First-principles data

ordered MgSi0.5Ge0.5O3 [Cm, no. 8] | PBE | electron effective mass 0.37 electron masses
AlSnN2Br [I-4m2, no. 119] | PBEsol | electron effective mass 0.07 electron masses
SnSiO4 [C2221] | PBEsol | electron effective mass 0.54 electron masses
YBr3 [C2/m, no. 12], 2D sheet, layer count 2 | PBE+D3(BJ) (remark: doubtful) | electron effective mass 1.06 electron masses
ordered Sn0.25Ge0.25Si0.5O2 [P1, no. 1] | PBE | electron effective mass 0.68 electron masses
HfSnPt2S8 [C2/m, no. 12] | PBE+D3(BJ) (remark: doubtful) | electron effective mass 0.39 electron masses
HfPt3S3Se5 [Pm, no. 6] | r²SCAN+D3(BJ) | electron effective mass 0.50 electron masses
RbK5F6 [C2/m, no. 12] | PBE | electron effective mass 0.54 electron masses